DFT results

Task: estimate the r2SCAN+U result for RbNiSbF6 (space group P3).
Answer: size of the Ni NMR quadrupolar coupling CQ 2.47 MHz, position of the highest-frequency peak in the nickel NQR spectrum 1.24 MHz, zz component of the Sb electric-field-gradient tensor in its principal axis system -17.9 ×10²¹ V/m², asymmetry parameter of the electric field gradient at Sb 0.00, size of the Sb NMR quadrupolar coupling CQ 235 MHz and position of the highest-frequency peak in the antimony NQR spectrum 70.4 MHz

Task: estimate the r2SCAN result for In2GaF6 (space group C2/m).
Answer: unscreened Drude plasma frequency ħω_p 3.02 eV, lowest unscreened intraband plasma energy over electric-field directions 0.42 eV, position of the lowest plasmon resonance 3.03 eV, onset of interband transitions 7.29 eV, width of the transparent region above the plasmon frequency 4.27 eV and solar absorptance αs (opaque) 66 %

Q: What does HSE06 give for Ce5Gd2O13 (space group R3m)?
A: The calculated direct band gap is 2.85 eV.

Q: What does r2SCAN give for Ca4YPt5 (space group P4/mmm)?
A: The elastic stiffness C11 is 124 GPa, the elastic stiffness C12 is 68.6 GPa, the elastic stiffness C13 is 59.3 GPa, the elastic stiffness C33 is 117 GPa, the elastic stiffness C44 is 37.3 GPa and the elastic stiffness C66 is 39.6 GPa.